DFT results

* monoclinic RuCo2NiSi8 (P2/m), (100)-plane biaxial strain: -1.2%: SevenNet-l3i5 (machine-learned potential) strain energy 1.848 meV atom⁻¹, mean in-plane stress σ∥ (positive = tensile) -1.777 GPa
* germanium telluride (GeTe), two-dimensional crystal, biaxially strained in plane by +1%: GGA-PBEsol strain energy 1.517 meV atom⁻¹, average in-plane stress σ2D (+ tensile, − compressive) 0.638 N/m
* WMo2S6 (Cm), -1.5% uniaxial strain along [010]: MACE-MPA-0+D3(BJ) (machine-learned potential) strain energy 3.597 meV atom⁻¹, uniaxial tensile stress (negative in compression) -4.404 GPa
* orthorhombic SiPBr (Ima2), under uniaxial strain of +3% in the [001] direction: DFT-LDA (remark: doubtful: it relaxed to a cell whose proportions differ from the given one's by over 8%) strain energy 0.958 meV atom⁻¹, uniaxial tensile stress (negative in compression) 0.429 GPa
* orthorhombic MgZnO2 (Pmma), (100)-plane biaxial strain: +1%: PBE+D3(BJ) strain energy 1.550 meV atom⁻¹, mean in-plane stress σ∥ (positive = tensile) 2.289 GPa
* orthorhombic GeSi2O6 (C222), +3.6% biaxial (100) strain at constant perpendicular cell length: rigid-ion Morse (force field) strain energy 33.48 meV atom⁻¹, mean in-plane stress σ∥ (positive = tensile) 9.421 GPa
* orthorhombic chromium niobate (CrNbO4) (Cmmm), under uniaxial strain of +1.5% in the [010] direction: MACE-MPA-0 (machine-learned potential) strain energy 2.349 meV atom⁻¹, uniaxial tensile stress (negative in compression) 4.352 GPa
* monoclinic Sb4Se3SI4 (Pm), under uniaxial strain of +1% in the [100] direction: r²SCAN (remark: doubtful: it includes the strain energy of another functional's geometry) strain energy -2.141 meV atom⁻¹
* rhombohedral Ni4GeSi3 (R3), (0001)-plane biaxial strain: -1.2%: PET-OMat-S (machine-learned potential) strain energy 1.951 meV atom⁻¹, mean in-plane stress σ∥ (positive = tensile) -2.217 GPa
* CuCl2, sheet, +2% biaxial strain in its plane: GGA-PBEsol (remark: doubtful) strain energy 3.445 meV atom⁻¹, average in-plane stress σ2D (+ tensile, − compressive) 0.716 N/m
* orthorhombic Cd4SSe2Te (Pmm2), under uniaxial strain of +1% in the [010] direction: PET-OMAD-S (machine-learned potential) strain energy 0.423 meV atom⁻¹, uniaxial tensile stress (negative in compression) 0.469 GPa
* trigonal InGaN2 (P3m1), +2% biaxial (0001) strain at constant perpendicular cell length: GFN1-xTB (tight binding) strain energy 6.980 meV atom⁻¹, mean in-plane stress σ∥ (positive = tensile) 3.600 GPa